DFT results

| compound | space group | system | functional | remark | result |
|---|---|---|---|---|---|
| silicon (100)-(2×1) with each dimer atom bonded to one chlorine, after 3.4 per nm² of the chlorine is replaced by fluorine | - | one impact of a neutral 25 eV Ar atom, polar angle 0°, aim 0.1 Å from highest Si, trajectory clearing F at 1.5 Å above the top by 0.58 Å and Si at the top by 0.10 Å, T_slab = 0 K | r²SCAN molecular dynamics | one trajectory, not a mean | E_kin of the remaining atoms at the final time step (493 fs) 5.47 eV; net potential energy gained by the end of the 493 fs simulation 8.77 eV; dissipated energy E_diss from damping that mimics the surrounding solid (end of run, 493 fs) 10.07 eV |
| InGaZnO₄ (amorphous, low density, 5.53 g/cm³) | - | O atom (neighbours Ga at 1.81 Å (which has 4 O), In at 2.11 Å (6 O), In at 2.34 Å (5 O); 3.36 Å from the defect) at an O vacancy (charge +2; the missing O was bonded to 1 Ga and 2 Zn; nearest metals Zn at 2.3 Å, Ga at 2.3 Å, Ga at 3.0 Å, Zn at 3.2 Å and Ga at 3.8 Å), broadened by 1 eV, energy scale aligned to the experimental peak of ZnO | r²SCAN with half a core hole | not checked against measurements; a learned potential made the glass; includes a lasting rearrangement of the glass | O K-edge absorption cross section at the 1st of 3 peaks 1.11 Mb; O K-edge XAS peak cross-section (peak 2 of 3) 0.83 Mb; O K-edge XANES peak cross-section (peak 3 of 3) 0.48 Mb |
| amorphous Ga-Zn oxide (Ga:Zn = 2:1) | - | O atom (neighbours Ga at 1.84 Å (which has 4 O), Ga at 1.87 Å (4 O), Ga at 1.95 Å (5 O)), defect-free, quenched sample 4, 1 eV broadening, energy scale calibrated to ZnO's measured peak | LAK with a full core hole on r²SCAN geometries | not checked against measurements; a learned potential made the glass | O K-edge absorption cross section at the 1st of 2 peaks 1.15 Mb; O K-edge XAS peak cross-section (peak 2 of 2) 0.95 Mb |
| crystalline GaSb (F-43m) containing 6.25 Si_Sb impurities per hundred Sb sites (1.1×10²¹ cm⁻³) | - | regular array of uncharged dopant atoms, r2SCAN+rVV10-optimized cell of the undoped host, spin-orbit effects omitted | LAK on r²SCAN geometries | not checked against measurements | valence band maximum relative to the Fermi level in the undoped crystal with the same hole density and a uniform neutralising background 0.387 eV |
| NiCl₂* dissociation to NiCl* + Cl* on the (100) face of Ni-terminated δ-Ni₂Si, axes chosen so that b < a < c, carrying 13.4 Si per nm² | - | in-plane cell area 1.05 nm² | rev-vdW-DF2 | this method missed its lab check on clean surfaces' barriers; the surface itself rearranges; the saddle is mainly another motion than the bond's breaking | activation energy of the reverse reaction from the separately adsorbed products 0.78 eV |
| solid W(C5H5)(allyl)(CO)2 | - | molecular crystal, P21/c, Z = 8 per primitive cell, hypothetical packing taken from the Cr analogue, ordered model of a disordered structure | rev-vdW-DF2 | - | average length of the W–C bonds 2.256 Å; shortest O···H contact between neighbouring molecules 2.26 Å; shortest C···H contact between neighbouring molecules 2.54 Å; nearest C–C distance between neighbouring molecules 3.15 Å; shortest W···C contact between neighbouring molecules 4.34 Å |
| amorphous ternary oxide containing indium and gallium in a mole ratio of 2 to 1 | - | O atom (neighbours Ga at 1.89 Å (which has 5 O), Ga at 1.98 Å (5 O), In at 2.12 Å (5 O)), defect-free quenched configuration #6, spectral broadening 1 eV, measured ZnO peak used as the energy calibration standard | r²SCAN with a full core hole | such values missed their lab check; a learned potential made the glass | O K-edge XANES onset energy at σ = 0.25 Mb 532.31 eV; center of mass of the O K-edge XAS spectrum between 528 and 548 eV 538.63 eV; X-ray absorption peak energy E_p (O K edge, 1st of 2 peaks) 534.1 eV; hν at the 2nd of 2 O K-edge absorption maxima 538.3 eV |
| amorphous ternary oxide containing gallium and zinc in a mole ratio of 1 to 2 | - | O atom (bonded to 2 Ga and 1 Zn at 1.84 to 1.89 Å), quenched structure 4, no defects | LAK on r²SCAN geometries | such values missed their lab check; a learned potential made the glass | C_Q (e²qQ/h) of ¹⁷O 4.64 MHz |
| tungsten carbide | P6̄m2, no. 187 | Cl bound to the C vacancy, Cl coordinated by 6 W and 8 C | RPBE on rescaled r²SCAN geometries | not checked against measurements; the small cell strains the interstitial, raising its energy | binding energy of interstitial chlorine to the vacancy excluding ZPE (positive for attraction) 7.33 eV; trapping energy of interstitial chlorine at the vacancy (positive if trapping is favourable, including r2SCAN zero-point energy) 7.32 eV |
| alpha-quartz silicon dioxide | P3₂21, no. 154 | Fᵢ–Hf(Si) center, net magnetization 1 μB (q = 0), 0 μB (q = -1), metastable geometry for q = 0 | DD-r²SCAN | such values missed their lab check | vertical emission energy for recombination of a conduction band electron with the defect in charge state 0 4.87 eV; vertical excitation energy from the defect level to the CBM, initial charge state -1 9.01 eV; vertical emission energy for radiative hole capture at charge state -1 1.57 eV; E_opt (vertical), hole photoionization to the valence band from charge 0 5.71 eV |
| second intermediate in the aqueous cleavage of the Si-O bond of SiF3-OZr(OH)3 (a cluster model of a silicate of Zr) by HF | - | 3 further explicit waters, etchant at 1 mol/L, associative path; at this point: adduct | B3LYP-D4/C-PCM | - | distance between the central Si and the leaving O 1.690 Å |
| SiClN(C(CH₃)(NCH₃))(CH₃)(ads) → SiN(C(CH₃)(NCH₃))(CH₃)(ads) + Cl(ads) on ScSi(010) with Sc/Si termination (axes c < a < b) | - | - | harmonic transition-state theory on r²SCAN+rVV10//rev-vdW-DF2 | the same calculation in rev-vdW-DF2 missed its lab check on barriers; no saddle was found on the path | log10 of the forward rate coefficient in s⁻¹ at 200 °C 13.0; log10 of the forward rate coefficient in s⁻¹ at 300 °C 13.0; log10 of the forward rate coefficient in s⁻¹ at 400 °C 13.1; log10 of the site-normalized backward rate constant in s⁻¹ at unit coverages, 300 °C 1.8 |